First-principles data

We ran DFT-PBE on titanium monoselenide [Pnma] and found that its mean density of states in a window of roughly ±0.4 eV centred on E_F is 0.615 states/eV per atom.

When the (11-20) surface plane of gallium aluminum phosphide (GaAl2P3) [P3m1] (3.9 Å film) is calculated with revPBE, the calculated bandgap energy is 2.19 eV.

We ran SevenNet-l3i5 (machine-learned potential) on the Fe-Ir-In compound Fe3Ir4In [Pmmm] (remark: doubtful: it relaxed to a cell whose proportions differ from the given one's by over 8%) and found that its formation energy is -0.04 eV per atom.

We ran DFT-PBEsol on the (11-20) surface of LaCu2 [P6/mmm] (10.7 Å film) and found that its specific surface energy is 1.33 J/m².

We ran DFT-PBE on the (110) surface plane of half-Heusler MnNiSb [F-43m] (6.3 Å film) (remark: doubtful) and found that its mean density of states in a window of roughly ±0.2 eV centred on E_F is 0.376 states/eV per atom and its electron spin polarization in an energy window around E_F is 39.28 %.

When the (100) surface plane of AsIn3PSb [Imm2] (6.6 Å film) is calculated with SevenNet-0 (machine-learned potential), the specific surface energy is 0.38 J/m².

We ran DFT (r2SCAN) on the (11-20) surface plane of AsGa2Sb [P3m1] (6.2 Å film) and found that its specific surface energy is 0.53 J/m².

We ran DFT-PBEsol on the Sc-Al-Ru compound Sc4AlRu3 [Im-3m] and found that its bulk modulus B is 137 GPa.

When the (100) surface of In3As2Sb [I-4m2] (6.6 Å film) is calculated with SCAN, the CBM depth below vacuum is 4.42 eV.

We ran r2SCAN+rVV10 on Be3SSe2TeZn [Cm] and found that its effective mass of electrons is 0.32 m₀.

When the (11-20) surface plane of indium aluminum nitride (InAl2N3) [P3m1] (9.8 Å film) is calculated with PBEsol+D3(BJ), the IP is 5.28 eV.

When zirconium disilicide [Cmcm] is calculated with PBE+rVV10L, the mean density of states in a window of roughly ±0.2 eV centred on E_F is 0.218 states/eV per atom.

When the (100) surface plane of iron cobalt boride (FeCoB2) [Pmn21] (7.5 Å film) is calculated with DFT-PBEsol, the ⟨d_NN⟩ is 1.924 Å, the film thickness (nucleus to nucleus) is 5.902 Å and the shortest interatomic distance is 1.787 Å.

We ran LDA (VWN) on TiVS4 [P2/m] and found that its net spin moment is 0.00 μB/atom.

Experiment gives BN (cubic, F-43m) an electron affinity of -0.3 eV. We ran DFT-PBE on a sheet of BN [Fmm2] (3 layers) and found that its CBM depth below vacuum is 1.87 eV.

When a neutral C self-interstitial (C_i) in zirconium niobium carbide (ZrNbC2) [R-3m] (28-atom cell, from the pure elements) is calculated with DFT (LDA) (remark: doubtful: it includes the strain energy of another functional's geometry), the E_f is 3.74 eV.